DFT results

compound & symmetry & theory & remark & result \\
\hline
PbLaAlO4 & I4mm & SevenNet-l3i5 (machine-learned potential) & without LO-TO splitting & highest Γ-point phonon frequency 604 cm⁻¹ \\
InGa4P5 & I-4 & DFT-PBEsol & doubtful & effective mass of electrons 0.10 m₀ \\
orthorhombic ordered Ga$_{0.4}$Al$_{0.6}$Sb & Imm2, orthorhombic & DFT-r2SCAN & - & lattice parameter along the a axis 4.363 Å; b-axis lattice constant 21.80 Å; length of lattice vector c 6.158 Å; ρ$_{calc}$ 4.702 g/cc; mean nearest-neighbour distance 2.664 Å; shortest Ga–neighbor distance in the first coordination shell 2.657 Å \\
orthorhombic MgSnO$_{2}$ & Pmm2, orthorhombic & DFT-PBE & - & cell volume per atom 19.5 A^3/atom \\